Computed values

| compound | case | functional | remark | shortest bond length W-W [Å] | longest bond length W-W [Å] | bond length W-C (to the adsorbate) [Å] |
|---|---|---|---|---|---|---|
| clean W(110) | surface W atom (bonded to 10 W, and to C of the adsorbate; 0.1 Å above the adsorbate-free surface's top heavy atom; one of 3 alike) beside reacted CoCp(CO)2 (split into C6H5CoO (on W) and CO (on W)), 0.88 nm⁻² coverage | r2SCAN+rVV10 | other products may be lower | 2.67 | 3.17 | 2.01 |